| Crystal | Space group | Functional | Remark | Theoretical E_gap [eV] | expt. |
|---|---|---|---|---|---|
| trigonal Ca6N3H2Br | P-3m1 | hybrid DFT (HSE06) | - | 3.11 | - |
| EuZnPH | P63mc | hybrid DFT (HSE06) | - | 0.19 | - |
| BaSrF4 | R-3m | hybrid DFT (HSE06) | - | 8.70 | - |
| cubic PrNaTe2 | Fd-3m | hybrid DFT (HSE06) | 4f levels left out | 1.63 | - |
| trigonal InMgSc | P3m1 | DFT (r2SCAN) | - | 0.00 | - |
| monoclinic SnTlIF2 | P2_1/m | hybrid DFT (HSE06) | - | 3.06 | - |
| trigonal CrInTe2 | P-3m1 | hybrid DFT (HSE06) | - | 0.00 | - |
| rhombohedral TlTcS2O8 | R-3 | hybrid DFT (HSE06) | - | 2.35 | - |
| tetragonal NiMnCaAs2 | I-4m2 | hybrid DFT (HSE06) | - | 0.00 | - |
| tetragonal Al2AgIr2FeTi2 | P-4m2 | DFT (r2SCAN) | - | 0.00 | - |
| MgGeP2 | P-4m2 | hybrid DFT (HSE06) | - | 1.03 | MgGeP2 (sphalerite, F-43m): band gap 2.0 eV |
| tetragonal TbKCs2F6 | I4/m | hybrid DFT (HSE06) | 4f levels left out | 8.71 | - |
| monoclinic CuCePbSe4 | P2_1/m | DFT (r2SCAN) | - | 0.00 | - |
| rhombohedral PaLa3K4S8 | R-3m | hybrid DFT (HSE06) | - | 0.00 | - |
| CuGaCr4S8 | F-43m | hybrid DFT (HSE06) | - | 1.63 | - |
| cubic AlZnCoZr | F-43m | hybrid DFT (HSE06) | - | 0.00 | - |